Crystal  Case  Functional  Remark  E(+1/0) − E$_{V}$, with E$_{V}$ of amorphous Si$_{3}$N$_{4}$ [eV]
N dangling bond (backed by two Si) with added H near the interface of SiO2 on Si3N4  6.6 Å into the a-Si$_{3}$N$_{4}$ from interface 2  TASK  one site in one model; one charge is only metastable; the glass itself may hold the carrier; a lower structure may be missing; the same calculation in HSE06 missed its lab check  -0.38